With r2SCAN, we obtain for Cu3Co (R-3m) an a of 5.084 Å, a lattice parameter c of 6.219 Å, a crystal density of 8.931 g/cm³, an average nearest-neighbour interatomic distance of 2.540 Å and a mean interatomic distance between cobalt and its 12 nearest neighbouring atoms of 2.541 Å.

Calculations on Pb5SnSeS5 (Pm) with r2SCAN-L yield a computed energy band gap of 0.35 eV.